{"formula": "ZrMoGe", "sg": "Pnma", "case": "no spin", "xc": "r2SCAN", "energy of formation [eV/atom]": -0.65}
{"formula": "PrPd4Te2", "sg": "P4_2/mnm", "xc": "r2SCAN", "spread of the superconducting gap over the Fermi surface in r2SCAN [%]": 40, "coherence length without defects in r2SCAN [nm]": 191, "London penetration depth without defects in r2SCAN [nm]": 99, "product of λ and the phonons' mean square energy in r2SCAN [meV²]": 70, "logarithmic mean energy of the phonons that couple [meV]": 8.5}
{"formula": "CoFe2TeSe2(001) slab", "sg": "Pmmn", "xc": "r2SCAN", "surface energy [J/m2]": 0.05}
{"formula": "Ga3N2O2F11", "sg": "C2/m", "xc": "HSE06", "theoretical band gap [eV]": 5.29}
{"formula": "ordered InTe0.5S2.5(001) slab", "sg": "Pnma", "xc": "r2SCAN+rVV10", "remark": "perhaps lowered by a distortion", "surface energy [J/m2]": 0.38}
{"formula": "ordered KCdWTe2Br1.5Cl1.5", "sg": "R3", "xc": "r2SCAN+rVV10", "energy of formation [eV/atom]": -1.00}
{"formula": "Fe9Ga2Ge3Te8", "sg": "P3m1", "xc": "r2SCAN", "density [g/cm³]": 6.38, "energy above competing phases [meV/atom]": 59, "cohesive energy [eV/atom]": 3.63, "states at Fermi level [per eV per atom]": 0.41}
{"formula": "Hf2Co2SnTe(001) slab", "sg": "P-4m2", "case": "no spin", "xc": "r2SCAN+rVV10", "remark": "may be polar", "surface energy [J/m2]": 2.35}